First-principles data

rev-vdW-DF2//r2SCAN+rVV10 run on wurtzite CoO(0001) with 5.7 bridging OH per nm² (a model of cobalt's native oxide), reaction Hf(OiPr)4 → Hf(OiPr)3* + OiPr* (Hf(OiPr)4 = tetraisopropoxohafnium), 1.40 nm² cell (remark: not checked against measurements; this method nearly closes the oxide's gap) finished: reaction energy from the separated reactants to the adsorbed products = -2.09 eV
r2SCAN+rVV10 run on orthorhombic (Pca2_1) ZrO2(001) ferroelectric capacitor with V(110) electrodes at zero bias, 8 cation planes thick, bcc V strained to fit the film, abrupt single-domain model, polarization counted from cubic fluorite, planes counted from the interface that the polarization points away from (remark: not checked against measurements) finished: out-of-plane polar shift between the cation and anion sublattices at cation layer 2 = 0.25 Å, out-of-plane polar shift between the cation and anion sublattices at cation layer 3 = 0.26 Å, out-of-plane polar shift between the cation and anion sublattices at cation layer 4 = 0.26 Å, out-of-plane polar shift between the cation and anion sublattices at cation layer 5 = 0.26 Å, out-of-plane polar shift between the cation and anion sublattices at cation layer 6 = 0.25 Å, out-of-plane polar shift between the cation and anion sublattices at cation layer 7 = 0.24 Å
r2SCAN+rVV10 run on clean Ru(0001) surface, band of the skeletal bend at N bonded to two C and two Ru (mixed with the antisymmetric Ru-N stretch of N bonded to two C and two Ru; one mode per cell) at the reacting site after the step Hf(NMe2)4 → Hf(NMe2)3* + NMe2*, in-plane cell area of 1.0 nm² (remark: the product may have lower forms) finished: contrib. of named motion to band = 40 %
HSE run on CO substituting for Se in freestanding monolayer 2H-MoSe2 (remark: a lower bound, as the guest's own compounds aren't counted; not checked against measurements) finished: formation energy of the defect in its neutral state, Mo-rich, with C from graphite and O from O2 gas = 0.04 eV, formation energy of the defect in its neutral state, Se-rich, with C from graphite and O from O2 gas = 1.19 eV
HSE run on wurtzite GaN, pair made of an As atom occupying a N lattice site and a N vacancy defect, charge-state-specific ground-state geometry (remark: not checked against measurements) finished: shift of the defect formation energy on -1.5% hydrostatic volume change, q = -1, Fermi level pinned at the valence band maximum = 289 meV, shift of the defect formation energy on +1.5% hydrostatic volume change, q = -1, Fermi level pinned at the valence band maximum = -293 meV, formation energy at -2% (001) biaxial strain relative to the unstrained crystal, charge state -1, Fermi level at the valence band maximum = 338 meV, formation energy at +2% (001) biaxial strain relative to the unstrained crystal, charge state -1, Fermi level at the valence band maximum = -593 meV, change in defect formation energy at -1% strain under uniaxial stress along [100] for charge state -1, most favorable orientation, Fermi level at the VBM = -76 meV, change in defect formation energy at +1% strain under uniaxial stress along [100] for charge state -1, most favorable orientation, Fermi level at the VBM = -160 meV
transition-state theory on optB88-vdW//r2SCAN+rVV10 run on bare W(110), reaction [C3H8N]* + HfCl4 → Cl* + [C3H8N]HfCl3* at a full inhibitor layer of trimethylamine (bound by NMe3 → C3H8N* + ½ H2; 3.4 per nm²), 1.48 nm² cell, gas at 10 Pa (remark: not checked against measurements; includes a rearrangement of the surface; the top may be a constrained point on the way into the layer; with estimated vibrations) finished: log10(k/s⁻¹) from the adsorbed state at 250 °C = 7.3
r2SCAN-D4//ωB97X-D3(BJ) run on gas-phase dissociative electron attachment e⁻ + BMe(NH2) → B(NH2) + CH3⁻ (remark: not checked against measurements) finished: 0 K thermochemical limit for the reaction = 3.27 eV
dielectric-dependent range-separated hybrid r2SCAN run on C replacing one S atom in isolated 1L puckered GeS finished: q at E_F = E_VBM + E_g/2 = 0.00 e, upper limit of the stable charge-state range = 1 e, lowest accessible stable charge state q = -2 e
GGA-PBEsol run on otherwise H-covered Si(001)-2×1, band of the rock of SiH2 bonded to C and Cl (mixed with the antisymmetric Si-C stretch of C bonded to four Si; skeletal bend at Si bonded to C, Cl and two Si; one mode per cell) at the reacting site after the step SiH2Cl2(g) → SiH2Cl* + Cl* (at the two atoms of one dimer (bare Si and bare C)), 2.4 nm² cell (remark: not checked against measurements; the product may have lower forms; rough, from few k-points) finished: I_IR per cell (in-plane, x + y) = 710 km/mol
r²SCAN run on amorphous 10:1:1 indium-gallium-zinc oxide, O atom (of a hydroxyl; neighbours Ga at 1.95 Å (which has 4 O), In at 2.40 Å (6 O), In at 2.58 Å (6 O); H at 0.989 Å; 0.99 Å from the defect) at interstitial H (charge -1; as a hydroxyl; nearest metals Ga at 2.4 Å, In at 2.8 Å, In at 3.0 Å, In at 3.1 Å and In at 3.1 Å) (remark: such values missed their lab check; a learned potential made the glass; metals trap two of the electrons, and in HSE06 such forms are almost never as stable as charge +1; includes a lasting rearrangement of the glass) finished: electric quadrupole coupling constant C_Q of the O-17 nucleus = 6.53 MHz, quadrupolar asymmetry parameter η_Q = 0.72
RPBE//rev-vdW-DF2 run on cleavage of adsorbed CCCCC into CCCC* and C* at the PtSi(011) surface terminated by Si atoms (Miller indices for b < a < c) (remark: not checked against measurements) finished: surface reaction energy ΔE, each adsorbate in its own cell = 1.03 eV
r²SCAN run on O at the coincidence interface of Ir(111) with β-Si3N4(0001), substituting on the most compressed Ir site, one solute atom per 1.60 nm², matched at 25:3 surface cells, rotated by 30°, Si3N4 strained by 3.2% and 3.2% (remark: not checked against measurements; an idealized interface, with no sites tried inside the Si3N4; the solute relaxes over 1 Å off that site) finished: solute segregation energy, referenced to a substitutional site in bulk Ir (negative values favour segregation) = -3.92 eV
transition-state theory on r2SCAN+rVV10 (no better than guessing on published processes) run on clean W(110) surface versus an a-TiO2 surface with 4.1 OH groups per nm², initial uptake of tetrakis(dimethylamido)hafnium after the inhibitor butanal (100 Pa; a layer with a one-molecule gap in each cell wherever it stays), P_prec = 10 Pa (remark: this method missed its lab check on sticking probabilities; first steps on ideal surfaces, not a film's selectivity; one patch of a glass that a learned potential made; the limits are for a further step that takes 1 s or no time; this approach missed its lab check on selectivity; uptake on TiO2 is rough; uptake on W(110) may be too high) finished: lower limit of log10 of the uptake-rate ratio W(110)/TiO2 at 150 °C = -4.1, lower limit of log10 of the uptake-rate ratio W(110)/TiO2 at 250 °C = -5.4, lower limit of log10 of the uptake-rate ratio W(110)/TiO2 at 350 °C = -6.2, upper bound of log_10(r_W(110)/r_TiO2), r = uptake rate, at 150 °C = -1.2, upper bound of log_10(r_W(110)/r_TiO2), r = uptake rate, at 250 °C = -3.0, upper bound of log_10(r_W(110)/r_TiO2), r = uptake rate, at 350 °C = -4.3
RPBE + a Boltzmann size-effect model run on tetragonal YC2 [I4/mmm], orientation-averaged, single crystal, diffuse surface scattering (p = 0) (remark: not checked against measurements; its bulk resistivity comes from a calculation that missed its lab check) finished: film resistivity ρ at t = 5 nm, T = 295 K = 28.7 μΩ cm, film resistivity ρ at t = 10 nm, T = 295 K = 23.2 μΩ cm, film resistivity ρ at t = 20 nm, T = 295 K = 20.5 μΩ cm, film resistivity ρ at t = 50 nm, T = 295 K = 18.9 μΩ cm
transition-state theory on r2SCAN+rVV10 run on amorphous Si3N4 film surface with NH2 and NH site densities of 4.3 and 4.3 nm⁻², respectively, reaction N-H* + WOCl4 → N-WCl4(OH)*, 1.16 nm² supercell, gas pressure 10 Pa (remark: this method missed its lab check on sticking probabilities; includes a surface proton's move; its edge-sharing tetrahedra may be unusually reactive; one patch of a glass that a learned potential made; other bonds change too; the slab has a lower form) finished: log10(ν / s⁻¹) of the reaction out of the adsorbed state at 250 °C = 12.5, log10(k/s⁻¹) from the adsorbed state at 250 °C = 0.5
r2SCAN+rVV10 run on Zr(NEtMe)4 adsorbed on amorphous SiO2 with 4.1 Si-CH3 per nm², adsorbed as the whole molecule, 0.69 per square nanometre (remark: not checked against measurements; one small patch, and a learned potential made the glass) finished: electronic adsorption energy ΔE_ads, exothermic negative = -0.87 eV
HSE run on Lu3Ni8Al [P63/mmc], r2SCAN structure finished: mean Fermi velocity v_F = 3.45 ×10⁵ m/s
ωB97X-D3(BJ) run on gaseous As(OMe)⁺, doublet, cation of: methoxoarsenic finished: zero-point energy E_ZP = 1.140 eV, lowest harmonic vibrational frequency = 125 1/cm, highest harmonic vibrational frequency = 3217 1/cm
TASK run on regular Sn-Al bond with added H near the interface of amorphous Al2O3 on SnO(001), distance from interface 1 into the SnO: 0.7 Å (remark: one site in one model; shallow levels aren't counted; the passivant doesn't stay bonded at the defect; the defect moves or rebonds away from this site) finished: thermodynamically stable charge state for E_F at the SnO valence band maximum = 1 e, stable charge q at the SnO conduction-band edge Fermi level position = -1 e
r2SCAN with semicore states run on amorphous InGaZnO4 (cooled at 270 K/ps), O atom (bonded to 2 Ga and 1 Zn at 1.87 to 2.00 Å), defect-free, quenched sample 3 (remark: such values missed their lab check; a learned potential made the glass) finished: electric quadrupole coupling constant C_Q of the O-17 nucleus = 5.59 MHz
RPBE//rev-vdW-DF2 run on C(CHCH3)CHCHCHCH ring adsorbed on Rh(111) (remark: the same calculation in rev-vdW-DF2 missed its lab check) finished: adsorbate binding energy (negative = attractive) = -1.64 eV, formation energy ΔE_f with respect to gaseous CH4 and H2 = 7.39 eV
ωB97M-V//ωB97X-D3(BJ) run on dissociative attachment process e + NbOBr3 → Br⁻ + NbOBr2 in the gas phase (remark: not checked against measurements) finished: 0 K thermochemical limit for the reaction = 0.39 eV
ωB97M-V//ωB97X-D3(BJ) run on the gas-phase dissociative ionization e⁻ + disilazane → SiH3NHSiH2 + H⁺ + 2 e⁻ (remark: not checked against measurements) finished: 0 K thermochemical limit for the reaction = 17.34 eV
GGA-PBEsol run on GaN (wurtzite), Mg content 25% and Nb content 12.5% of cation sites, fully relaxed, one Ga30Mg12Nb6N48 SQS, uniform switching through the layered hexagonal (P6_3/mmc) structure (remark: not checked against measurements) finished: energy barrier for polarization reversal = 190.6 meV per formula unit, energy offset of the reversed-polarization state from the starting state, without dopant migration = 1.1 meV per formula unit, P_s = ΔP/2 along the c axis = 124.8 μC cm⁻²